First-principles data

1. Au1 Cu1 Si2 Y1 (space group I-4m2), (100) slab, thickness t = 6.1 Å: r²SCAN+SOC (remark: doubtful: it includes the strain energy of another functional's geometry) surface energy γ 1.53 J/m2
2. Nb6NiCu (space group I4/mmm), neutral Nb vacancy (next to 2 Cu, 10 Nb and 2 Ni), 32-atom cell, from the pure elements: PBEsol E_form 2.64 eV
3. Al1 Ca1 Cu1 (space group I4/mmm), (100) slab, thickness t = 8.6 Å: r²SCAN (remark: doubtful) DOS within ~0.2 eV of E_F 0.427 states/eV per atom
4. Zr3RuRh2 (space group P-3m1): PET-OMAD-S (machine-learned potential) lowest zone-center optical phonon frequency (negative if imaginary) 69.73 1/cm